* amorphous In-Zn oxide (In:Zn = 1:5), Zn atom (bonded to 4 O; 3.67 Å from the defect) at an O vacancy (charge +2; the missing O was bonded to 4 Zn; nearest metals Zn at 1.9 Å, Zn at 2.2 Å, Zn at 2.5 Å, Zn at 2.5 Å and Zn at 3.3 Å): r2SCAN (remark: not checked against measurements; a learned potential made the glass; without the cell's charged background, about 0.2 eV higher per unit of positive charge; with the core hole its sign may differ) initial-state Zn 1s binding-energy shift (relative to its element's mean in the defect-free film) 0.15 eV, initial-state Zn 1s binding-energy shift (relative to the same atom without the defect) 0.01 eV
* amorphous In-Zn oxide (In:Zn = 2:1), Zn atom (neighbours O at 1.92, 1.95, 1.97 and 2.13 Å; nearest metal Zn at 2.69 Å; 2.83 Å from the defect) at interstitial H (charge +1; as a hydroxyl; nearest metals In at 2.7 Å, In at 2.8 Å, Zn at 2.8 Å, In at 2.9 Å and In at 3.1 Å): r2SCAN (remark: not checked against measurements; a learned potential made the glass; without the cell's charged background, about 0.2 eV higher per unit of positive charge; with the core hole its sign may differ) initial-state Zn 1s binding-energy shift (relative to its element's mean in the defect-free film) 0.52 eV, initial-state Zn 1s binding-energy shift (relative to the same atom without the defect) 0.27 eV
* amorphous In-Zn-O with In:Zn = 1:2, Zn atom (bonded to 3 O; to 4 O without the defect; 1.66 Å from the defect) at an O vacancy with one H 2.6 Å away (charge -1; as H on metal; the missing O was bonded to 2 In and 1 Zn; the metals nearest to the vacant site are Zn at 1.7 Å, In at 1.7 Å, In at 1.9 Å, In at 3.2 Å and Zn at 3.7 Å): r2SCAN (remark: not checked against measurements; a learned potential made the glass; metals trap two of the electrons, and in HSE06 such forms are almost never as stable as charge +1; without the cell's charged background, about 0.2 eV higher per unit of positive charge; with the core hole its sign may differ) initial-state Zn 1s binding-energy shift (relative to its element's mean in the defect-free film) 0.81 eV, initial-state Zn 1s binding-energy shift (relative to the same atom without the defect) 1.25 eV
* amorphous In-Zn-O with In:Zn = 1:3, Zn atom (neighbours O at 1.94 and 1.99 Å; H at 1.59 and 1.74 Å; nearest metal Zn at 2.83 Å; 1.59 Å from the defect) at an O vacancy holding two H (charge 0; as two H on metals; the missing O was bonded to 4 Zn; nearest metals Zn at 1.7 Å, Zn at 2.0 Å, Zn at 2.5 Å, Zn at 3.1 Å and Zn at 3.4 Å): r2SCAN (remark: not checked against measurements; a learned potential made the glass; includes a lasting rearrangement of the glass; with the core hole its sign may differ) initial-state Zn 1s binding-energy shift (relative to its element's mean in the defect-free film) 0.80 eV, initial-state Zn 1s binding-energy shift (relative to the same atom without the defect) 1.01 eV
* amorphous In-Zn-O with In:Zn = 1:1, Zn atom (bonded to 4 O; to 3 O without the defect; 3.52 Å from the defect) at interstitial H (charge -1; as a hydroxyl; nearest metals Zn at 2.4 Å, Zn at 2.5 Å, Zn at 2.6 Å, Zn at 2.8 Å and In at 3.3 Å): r2SCAN (remark: not checked against measurements; a learned potential made the glass; it may ionize in a larger cell; metals trap two of the electrons, and in HSE06 such forms are almost never as stable as charge +1; without the cell's charged background, about 0.2 eV higher per unit of positive charge; with the core hole its sign may differ) initial-state Zn 1s binding-energy shift (relative to its element's mean in the defect-free film) 0.41 eV, initial-state Zn 1s binding-energy shift (relative to the same atom without the defect) -0.19 eV
* amorphous Ga-Zn-O with Ga:Zn = 1:2, Zn atom (bonded to 4 O; 3.74 Å from the defect) at interstitial H (charge -1; as H on metal; nearest metals Zn at 1.7 Å, Zn at 1.8 Å, Zn at 1.9 Å, Zn at 2.6 Å and Zn at 3.3 Å): r2SCAN (remark: not checked against measurements; a learned potential made the glass; usually not the lowest form at this charge; without the cell's charged background, about 0.2 eV higher per unit of positive charge; with the core hole its sign may differ) initial-state Zn 1s binding-energy shift (relative to its element's mean in the defect-free film) -0.49 eV, initial-state Zn 1s binding-energy shift (relative to the same atom without the defect) -0.07 eV
* amorphous In-Ga-Zn oxide (In:Ga:Zn = 2:1:2), Zn atom (bonded to 4 O; 3.80 Å from the defect) at an O vacancy (charge 0; the missing O was bonded to 2 Ga and 1 Zn; nearest metals Ga at 1.3 Å, Zn at 1.9 Å, Ga at 2.7 Å, Zn at 2.8 Å and In at 3.4 Å): r2SCAN (remark: not checked against measurements; a learned potential made the glass; includes a lasting rearrangement of the glass; with the core hole its sign may differ) initial-state Zn 1s binding-energy shift (relative to its element's mean in the defect-free film) 0.23 eV, initial-state Zn 1s binding-energy shift (relative to the same atom without the defect) -0.08 eV
* amorphous In-Ga-Zn oxide (In:Ga:Zn = 3:1:1), Zn atom (bonded to 4 O; 3.74 Å from the defect) at an O vacancy (charge +2; the missing O was bonded to 1 In and 2 Ga; nearest metals Ga at 2.1 Å, Ga at 2.2 Å, In at 2.8 Å, In at 3.4 Å and In at 3.5 Å): r2SCAN (remark: not checked against measurements; a learned potential made the glass; without the cell's charged background, about 0.2 eV higher per unit of positive charge; with the core hole its sign may differ) initial-state Zn 1s binding-energy shift (relative to its element's mean in the defect-free film) -0.13 eV, initial-state Zn 1s binding-energy shift (relative to the same atom without the defect) 0.12 eV